Sr2CuGeSi2 (space group Fmmm, No. 69), (010) facet / r²SCAN / workfunction: 2.2 eV
Sc5Te2 (space group Cmcm, No. 63), (151) facet / r2SCAN+rVV10 / workfunction: 3.3 eV
Mn3Ni12Sb (space group P4/mmm, No. 123), (001) facet / r²SCAN / workfunction: 4.5 eV
Ho2Cu2Zn (space group P4/mbm, No. 127), (221) facet / r²SCAN / workfunction: 3.2 eV
Hf4AlN2 (space group Cmcm, No. 63), (023) facet / GGA-PBEsol / workfunction: 3.6 eV
Lu3TlC (space group Pm-3m, No. 221), (210) facet / r²SCAN / workfunction: 3.2 eV
Zr2CoAl3 (space group R-3m), (11-20) surface / r²SCAN / workfunction: 4.2 eV
TaPd12In3 (space group P4/mmm, No. 123), (112) facet / r²SCAN / workfunction: 4.5 eV
FeIr2 (space group Immm), (015) surface / r²SCAN / workfunction: 5.0 eV
Zr2PtAl3 (space group R-3m, No. 166), (02-21) facet / r²SCAN / workfunction: 4.0 eV
Co3Ru4 (space group R-3m), (01-12) surface / r²SCAN / workfunction: 4.6 eV
manganese tetraboride (space group Pnnm, No. 58), (101) facet / r²SCAN / workfunction: 4.9 eV
Cr3Si-type Nb3Sb, (310) facet / GGA-PBEsol / workfunction: 4.0 eV
CsCl-type LaCd, (110) facet / r²SCAN / workfunction: 3.1 eV
Zr2Al (space group I4/mcm, No. 140), (332) facet / r²SCAN / workfunction: 4.0 eV
hP12-WB2 (space group P63/mmc), (10-12) surface / r²SCAN / workfunction: 4.7 eV
TaW4 (space group I4/m, No. 87), (210) facet / r²SCAN / workfunction: 4.5 eV
MgAg7Zn4 (space group Cmmm, No. 65), (112) facet / r²SCAN / workfunction: 4.3 eV
ScPd6Cu (space group Fm-3m, No. 225), (110) facet / r²SCAN / workfunction: 4.5 eV
face-centered cubic strontium, (111) facet / r²SCAN / workfunction: 2.7 eV [experiment: Sr (Fm-3m): work function 2.74 eV (mean of literature values, surface cleanliness less certain)]
B20 cobalt monosilicide, (110) facet, ISPIN = 1 / LDA / workfunction: 5.2 eV [experiment: CoSi (P213): work function 4.87 eV (polycrystal)]
Mn4Fe3Al (space group Immm), (010) surface / r²SCAN / workfunction: 4.5 eV
TiCu2P (space group I41/amd, No. 141), (110) facet / r²SCAN / workfunction: 4.4 eV
C11b HfPd2, (112) facet / r²SCAN / workfunction: 4.0 eV